InBr3 (C2/m): theory against experiment

Cohesive energy. Calculations give 2.48 eV/atom with RPA, on the r2SCAN+rVV10 structure, 2.61 eV/atom with r2SCAN, 2.73 eV/atom with AFQMC, on the r2SCAN+rVV10 structure, 2.78 eV/atom with r2SCAN+rVV10 and 2.67 eV/atom with diffusion Monte Carlo, on the r2SCAN+rVV10 structure. In the lab it is 2.59 eV per atom (heats of formation).